Compound	Symmetry	System	Method	Remark	Result
the aqueous cleavage of the Si-N bond of Si(NH2)2F-NHSiH3 (a cluster model of silicon nitride) by water	-	4 further explicit waters, in pure water, associative path	LC-ωPBE-D3(BJ)/SMD//B3LYP-D4	this method missed its lab check; the change with temperature is unreliable; ωB97M-V's Si-N barriers are far below those from measured etch rates	log10(k_Eyring/s⁻¹) per bond at 80 °C in pure water 3.2; log10(k_Eyring/s⁻¹) per bond at 160 °C in pure water 3.0
m-HfO2	-	Fe_{i}, 1 × 10^20 defects per cm^3, each with charge +3 and 3 unpaired electrons, no phonon scattering by free carriers	PBEsol (partly with r2SCAN force constants) + T-matrix and Boltzmann transport	the same calculation in r2SCAN missed its lab check on dopants that give free carriers; the defect's scattering is probably a little low; leaves out scattering by the defect's spin or reorientation; the host's anharmonic force constants fit less well than usual	average inverse phonon lifetime due to defects at 1.5 THz 6.9 ns⁻¹; average inverse phonon lifetime due to defects at 2 THz 22 ns⁻¹; average inverse phonon lifetime due to defects at 3 THz 81 ns⁻¹; average inverse phonon lifetime due to defects at 4 THz 110 ns⁻¹; average inverse phonon lifetime due to defects at 6 THz 120 ns⁻¹; average inverse phonon lifetime due to defects at 8 THz 110 ns⁻¹
aqueous reaction with reactants H2O and SiF2(OH)(SiH3) and products SiF2(OH)2 and SiH4	-	1 M undissociated species in pure water, implicit solvent only	r2SCAN-D4/SMD//B3LYP-D4	checked against only a few measurements	Gibbs free energy of reaction at 25 °C -122.1 kJ mol⁻¹
free-standing Hf0.5Zr0.5O2 slab (parent phase: monoclinic P21/c, orientation: (011), cation layers: 8)	-	Hf and Zr on alternating planes, each surface covered with 3 H2O per 38 Å² cell	r2SCAN+rVV10	not checked against measurements; sensitive to the arrangement of H	d_7,8 (cation layers numbered from the higher-E_vac surface) 1.603 angstrom
amorphous InGaZnO4 cooled from the melt at 3 K/ps	-	Ga atom (bonded to 4 O; 3.46 Å from the defect) at an O vacancy holding two H (charge 0; as two H on metals; the missing O was bonded to 2 In and 1 Zn; nearest metals In at 2.0 Å, In at 2.1 Å, Zn at 2.2 Å, Ga at 2.9 Å and Zn at 3.3 Å)	r²SCAN	such values missed their lab check; a learned potential made the glass	NQCC C_Q for Ga-71 16.3 MHz; electric field gradient asymmetry parameter 0.52
amorphous Si3N4 with 4.3 NH2 and 4.3 NH per nm²	-	reaction AlH3(NMe3) → AlH3* + NMe3 (AlH3(NMe3) = trihydrido(trimethylamine)aluminium), 1.16 nm² cell	ωB97M-V//r2SCAN+rVV10	r2SCAN+rVV10 missed its lab check on barriers; its edge-sharing tetrahedra may be unusually reactive; one patch of a glass that a learned potential made; the saddle may be that of another motion; the slab has a lower form	activation barrier from the adsorbed state 0.44 eV; TS energy relative to separated reactants -0.71 eV
a-InGaZnO (In:Ga:Zn = 4:2:3)	-	In atom (neighbours O at 2.08, 2.12, 2.24, 2.26, 2.27 and 2.35 Å; nearest metal In at 2.89 Å; 5.55 Å from the defect) at an O vacancy holding one H (charge 0; as H on metal; the missing O was bonded to 2 In and 1 Zn; nearest metals In at 1.8 Å, Zn at 2.0 Å, In at 2.2 Å, In at 3.5 Å and Ga at 3.5 Å)	r²SCAN	not checked against measurements; a learned potential made the glass; it may ionize in a larger cell; this method's Ga and In couplings were 30 to 70% too small in two measured radicals; the isotropic part lacks core polarization; this form is never the stable one in HSE06	¹¹⁵In Fermi contact hyperfine coupling 68.4 MHz; ¹¹⁵In hyperfine coupling tensor principal component (smallest in magnitude) 65.8 MHz; ¹¹⁵In A-tensor principal value (middle by absolute value) 66.3 MHz; principal hyperfine parameter Aii of ¹¹⁵In (largest in magnitude) 73.1 MHz
ZnO in the B4 (wurtzite) structure	-	single-domain (0001) epitaxial film, 0% in-plane biaxial strain	r2SCAN+rVV10	-	e33^clamped-ion -0.69 C/m2; internal-relaxation part of the piezoelectric stress coefficient e33 2.01 C/m2; clamped-ion elastic constant C33 313 GPa
Si–O bond scission by HF2⁻(aq) in the As-doped oxide cluster model SiF3-OAs(OH)2	-	with 3 extra explicit water molecules and 1 M etchant, via an associative route	LC-ωPBE-D3(BJ)/SMD//B3LYP-D4	this method missed its lab check	G(INT3, adduct) − G(separated reactants) at 25 °C -18.2 kJ mol⁻¹; Gibbs energy of the fourth transition state relative to the separated reactants (Si-F forms and H transfer, 25 °C) 7.2 kJ/mol; ΔG_IM4 relative to the sum of the isolated reactants (adduct, T = 25 °C) -20.5 kJ mol⁻¹; Gibbs free energy at 25 °C of adduct intermediate Int5 referenced to the infinitely separated reactants -39.7 kJ mol⁻¹; relative free energy of TS6 (Si-O scission, 25 °C, isolated reactants = 0) -15.5 kJ mol⁻¹; relative free energy of the product complex (PC) at 25 °C, with the sum of the isolated reactants set to zero -45.4 kJ mol⁻¹
gaseous Sn(SiMe3)Cl3	-	name: trichloro(trimethylsilyl)tin	ωB97X-D3(BJ)	-	vibrational zero-point energy 3.159 eV
Zn-Hf co-doped wurtzite GaN with 8.33% Zn and 8.33% Hf on the cation sites	-	(0001) film, -2% epitaxial strain, one Ga40Zn4Hf4N48 SQS supercell	PBEsol	not checked against measurements	cell length a 3.159 angstrom; lattice constant c 5.268 angstrom
a-InGaZnO (In:Ga:Zn = 1:4:1)	-	Ga atom (bonded to 4 O; 3.04 Å from the defect) at an O vacancy holding two H (charge +2; as one H on metal and a hydroxyl; the missing O was bonded to 3 Ga; nearest metals Ga at 1.8 Å, Ga at 2.4 Å, Ga at 2.8 Å, Ga at 2.9 Å and Ga at 3.1 Å)	r²SCAN	not checked against measurements; a learned potential made the glass; without the cell's charged background, about 0.2 eV higher per unit of positive charge; with the core hole its sign may differ	Ga 1s XPS binding energy shift (initial-state approximation) referenced to the mean of all Ga sites in the defect-free film -0.25 eV; defect-induced initial-state shift in the Ga 1s binding energy of the same atom 0.02 eV
missing oxygen atom near the interface of o-Hf0.5Zr0.5O2(100) on a-Al2O3	-	0.0 Å into the amorphous Al2O3 from interface 1, at a site bonded to 2 Al + 1 Hf + 1 Zr, Fermi level at the VBM of orthorhombic Hf0.5Zr0.5O2, against O2 molecules	r²SCAN	one site in one model; not checked against measurements	ΔEf, charge state +1 2.84 eV; ΔEf, charge state 0 6.58 eV; ΔEf, charge state -1 11.07 eV
gas-phase dissociative electron attachment e⁻ + SbCl2(SMe) → SbCl2⁻ + SMe	-	-	ωB97M-V//ωB97X-D3(BJ)	not checked against measurements; a ground state's spin is unsure	thermochemical threshold Eth(0 K) 0.61 eV
YNiAl	P-62m	r2SCAN-optimized geometry	HSE06 + Boltzmann transport with a constant mean free path	the same calculation in r2SCAN missed its lab check; so anisotropic that a polycrystal's value can lie far from the mean	apparent carrier concentration from the magnitude of the mean Hall coefficient at 295 K 7.88 ×10²² cm⁻³; carrier Hall mobility normalised to a mean free path of 1 nm at 295 K 0.647 cm²/Vs
gaseous PH2(CF3)	-	name: (trifluoromethyl)phosphine	CCSD(T)//ωB97X-D3(BJ)	not checked against measurements	adiabatic IE 10.29 eV